{"formula": "reaction Ru(PhEt)(chd)* → Ru(cyclo[CH2CHCHCHCHCH])(PhEt)* + H* on Ru(0001) precovered with 5.0 H per nm²", "case": "1.59 nm² cell, PhEt: ethylbenzene, chd: 1,3-cyclohexadiene", "xc": "harmonic transition-state theory on rev-vdW-DF2", "remark": "this method missed its lab check on clean surfaces' barriers; the search may have missed a lower arrangement of the layer; may be too fast, as any rise to the separated fragments isn't counted", "log10 of the rate constant of the forward reaction in s⁻¹ at 200 °C": 1.5, "log10 of the rate constant of the forward reaction in s⁻¹ at 300 °C": 3.5, "log10 of the rate constant of the forward reaction in s⁻¹ at 400 °C": 4.9}